DFT results

DFT (PBE) predicts that N_{C} (site 2 of 2) in rubidium graphite (P6/mmm) (12.5% N) has an a of 4.932 angstrom, a unit cell dimension c of 5.834 angstrom, an average bond length at the dopant site (3 nearest neighbors) of 1.428 angstrom and a relative change in mean atomic volume of -0.891 %.
DFT (PBEsol) gives α-NiS (P63/mmc) a density of electronic states g(E) within roughly 0.4 eV on either side of the Fermi level of 0.702 states/eV per atom.